Ge at the site of an aluminum dangling bond with three N neighbours, near the interface of Si3N4 grown on the polar faces of Al0.25Ga0.75N (0.7 Å into the Al0.25Ga0.75N from interface 1, the metal face, (0001), of Al0.25Ga0.75N against Si3N4) was studied in HSE (remark: one site in one model; shallow levels aren't counted; the defect moves or rebonds away from this site), where its stable charge state q at E_F = E_V (Al0.25Ga0.75N) equals 2 e and its stable charge state at the CBM of Al0.25Ga0.75N equals 0.00 e.
Within TASK, substitutional N on the O site near the interface of Al2O3 on Al0.25Ga0.75N(0001) (4.7 Å into the amorphous Al2O3 from interface 1, the Ga face, (0001), of Al0.25Ga0.75N against Al2O3, at a site bonded to 3 Al) (remark: one site in one model; shallow levels aren't counted; includes a wider rearrangement of the stack) is found to have a stable charge state q at E_F = E_V (Al0.25Ga0.75N) of 2 e and a stable charge state at the CBM of Al0.25Ga0.75N of -1 e.